Formula & Space group & Case & Theory & Remark & Result \\
\hline
Bi2InSbTe6 & - & 2D form, strained +1% along both in-plane axes & PBEsol & doubtful & electron affinity (EA) 4.65 eV \\
Cr2OSe & P-4m2, no. 115 & spin-paired calculation & LDA & - & cell parameter a 3.132 angstrom; c-axis length 5.496 angstrom; theoretical density 6.128 g/cm^3; mean distance to the closest neighbouring atom 1.959 angstrom \\
Pd8Ge3Si & P-6m2, no. 187 & - & PBEsol & - & N(E) within ~0.4 eV of E_F 0.452 states/eV per atom \\
ScGaAl2N4 & Pm, no. 6 & - & PET-OMat-S (machine-learned potential) & - & E_f -1.22 eV per atom \\
HfIr3Rh3As4 & Amm2, no. 38 & (100) biaxial strain, ε = -2% & PBE & - & cell parameter a 3.832 angstrom; b-axis length 7.168 angstrom; c-axis length 12.55 angstrom; theoretical density 13.13 g/cm^3; mean distance to the closest neighbouring atom 2.454 angstrom; min. Ir–1NN distance 2.369 angstrom \\
CsN3 & P4/mmm & - & PBEsol & - & average electron effective mass 0.54 m0 \\
ScAl2N3 & P3m1, no. 156 & - & PBEsol & - & static k value 10.4 \\
NaAsSe2 & R-3m, no. 166 & - & PBEsol & - & bulk elastic modulus 45 GPa \\
BaMnSb2 & I4/mmm, no. 139 & at a pressure of 2 GPa & PBE+U & - & magnetic moment 0.00 μ_B/atom \\
SnSiSe4 & I-4, no. 82 & - & MACE-MPA-0 (machine-learned potential) & without LO-TO splitting & highest-frequency Γ mode without LO–TO splitting 371 cm-1 \\
GePbC & P3m1, no. 156 & - & PBEsol & - & V/N 19.4 Å3/atom \\
moncheite (PtTe2) & - & - & rev-vdW-DF2 & - & softest optical mode frequency at q = 0 (negative if unstable) 101.0 cm-1 \\
Ca3S2Se & P-6m2 & - & PET-MAD-S 1.6 (machine-learned potential) & - & V/N 24.3 Å3/atom \\
NbFeBi & F-43m, no. 216 & keeping the NbFeSb lattice & BLYP & - & magnetic moment 0.00 μ_B/atom \\
PdNiGeSi & P4mm, no. 99 & (100) biaxial strain, ε = -1.6% & PET-OMat-S (machine-learned potential) & - & V/N 13.8 Å3/atom \\
In4Te2SeS & P3m1, no. 156 & uniaxially strained by -1% along [11-20] & HSE06 & doubtful: the step to a band edge, which was taken from another method's bands, may not hold here & theoretical smallest direct gap 0.670 eV \\